First-principles data

Cleavage through a sheet of Mg on Mo sites in the (100) plane of Mo (space group Im-3m) (2.52 Mg per nm² or 1 per 4 primitive cells of the plane, neutral cell, cut between atomic planes 1.58 Å apart) was studied in r2SCAN meta-GGA (remark: not checked against measurements; r2SCAN probably overstates the clean faces' magnetism), where its ideal work of separation to form two relaxed surfaces equals 5.88 J/m^2.

Within r2SCAN meta-GGA, cleavage fracture on (111) planes in ZnTe (space group F-43m) (interlayer spacing 2.65 Å at the cut, Zn termination on one face and Te on the other) (remark: not checked against measurements; may depend on the slab's thickness) is found to have a relaxed W_sep (1×1 cell, total for the two surfaces) of 1.798 J/m^2, an unrelaxed cleavage energy (total for both faces) of 1.966 J/m^2 and an unrelaxed work of separation per bond broken of 1.99 eV.

Brittle cleavage along a (0001) sheet of Co solutes occupying Ru lattice sites in Ru (space group P6_3/mmc) (cobalt sheet concentration 7.9/nm², equivalent to 1 in every 2 primitive planar cells, neutral supercell, split at an interlayer distance of 2.13 Å) was studied in r2SCAN meta-GGA (remark: not checked against measurements), where its ideal work of separation to form two relaxed surfaces equals 5.27 J/m^2.